Computed values

Q: What does PBEsol give for w-ZnO:Mg with Mg at 16.7% of cation sites ((0001) film at +2% biaxial strain, one quasi-random Zn40Mg8O48 cell) (remark: the same calculation in r2SCAN+rVV10 missed its lab check)?
A: The ion-clamped dielectric constant perpendicular to c is 4.60 and the optical dielectric constant along the c-axis is 4.65.

Q: What does RPBE//PBE0-D3(BJ) give for the gas-phase reaction AlCpI2 → AlCp + I2 (remark: the same calculation in ωB97M-V missed its lab check on main-group barriers; the saddle lies below the separated products; a bond opens before this saddle, over an unknown barrier)?
A: The enthalpy of activation at 298 K for a single step is 225.4 kJ mol⁻¹.

Task: estimate the r2SCAN-D4//ωB97X-D3(BJ) result for the gas-phase dissociative electron attachment e⁻ + HiPr-amd → CH3CHNC(CH3)NHCH(CH3)2 + CH3⁻ (parent molecule: N,N'-diisopropylacetamidine) (remark: not checked against measurements).
Answer: minimum energy thermochemically required for the reaction at 0 K 2.86 eV

Task: estimate the PBEsol result for Cl_W substitutional defect at the coincidence-site interface of tetragonal-phase WSi₂(110) and Ta-terminated WC-structured TaN(0001) (one solute atom per 0.71 nm², matched at 4:9 surface cells, rotated by 0.2°, TaN strained by 3.1% and 2.3%) (remark: the same calculation in r2SCAN missed its lab check; an idealized interface, with no sites tried inside the TaN; the conductor would break within itself first).
Answer: change in Griffith work of interfacial separation per solute atom (Rice-Wang, negative if embrittling), solute on the TaN fracture surface -4.84 eV

Task: estimate the r2SCAN ΔSCF on r2SCAN+rVV10 geometries result for amorphous HfO₂ with a surface fluorine density of 6.7 nm⁻² (remark: its lab check passed, but had no case like this; one small patch, and a learned potential made the glass; the surface is metastable, as it has a lower form; its calibration, in a metal, may not carry over).
Answer: hafnium 4f7/2 ionisation energy (interior line, approx. 7 Å below the surface, relative to vacuum, calibrated against a single measured line) 21.88 eV

Q: What does BEEF-vdW on rev-vdW-DF2 geometries give for an ordered monolayer of the thiol C4H10S (R-SH → RS* + ½ H2, R = butyl) on bare Cu(100) surface (4.51 molecules per nm², 2 per cell) (remark: not checked against measurements; without the metal adatoms that real thiolates bind)?
A: The SAM formation energy per molecule vs the unfunctionalized surface and gas-phase precursor (negative if exothermic) is -1.29 eV.

Task: estimate the r2SCAN+rVV10 result for the reaction O-H* + HfCl4 → O-HfCl3* + HCl (first ligand exchange) on hydroxylated α-Al2O3(1-102), with 4.1 terminal OH and 4.1 bridging OH per nm² (1.22 nm² cell).
Answer: bond distance of the new Hf-O bond in the product state 2.14 angstrom

Task: estimate the PBE0-D3(BJ)//ωB97X-D3(BJ) result for gaseous SeH(CF3) (name: hydrido(trifluoromethyl)selenium) (remark: not checked against measurements).
Answer: adiabatic ionisation energy 9.87 eV, adiabatic electron affinity (EA_a) 0.25 eV and anion VDE 2.11 eV

Q: What does r2SCAN+rVV10 give for an unsupported (101) nanosheet comprising 6 cationic layers of t-ZrO₂ (P42/nmc) (indexed on a 3.6 × 3.6 × 5.2 Å cell, bare, doped with 1 Si for Zr per 45 Å² cell, dopants in the outermost cation layer) (remark: this method missed its lab check)?
A: The Si segregation energy relative to the slab centre (negative if favourable) is -0.120 eV per Si.

Q: What does PBEsol + Boltzmann transport give for Co₂CaSi₂ (I4/mmm, No. 139) (remark: the same calculation in r2SCAN missed its lab check)?
A: The a-axis phonon-limited resistivity at 673 K is 35.8 micro-ohm cm, the c-axis phonon-limited resistivity at 673 K is 21.9 micro-ohm cm and the average electrical resistivity over crystal directions at 673 K, phonon scattering only is 29.5 micro-ohm cm.

Task: estimate the LC-ωPBE-D3(BJ)/SMD//B3LYP-D4 result for Cl₂-induced Ge–Ge bond oxidation in a GeH₂(GeH₃)-GeH₃ cluster modeling elemental Ge under aqueous conditions (3 further explicit waters, etchant at 1 mol/L, one-step oxidation) (remark: this method missed its lab check; ωB97M-V's barriers for Ge and SiGe are far above those from measured etch rates).
Answer: Δ‡G at 25 °C (greatest increase from the reactants or any preceding local minimum) 120.2 kJ mol⁻¹ and base-10 logarithm of the per-bond Eyring rate in s⁻¹ at 25 °C and an etchant concentration of 1 mol L⁻¹ -8.3

Task: estimate the RPBE result for an S vacancy near the interface of amorphous SiO2 on monolayer MoS2 (1.5 Å into the monolayer MoS2 from interface 1, total charge 0, reaction: the S vacancy + H2 → 2 H on its cations) (remark: one path at one site in one model; not checked against measurements).
Answer: forward activation energy 0.94 eV, energy of the transition state relative to the final state 0.81 eV and ΔE_rxn 0.13 eV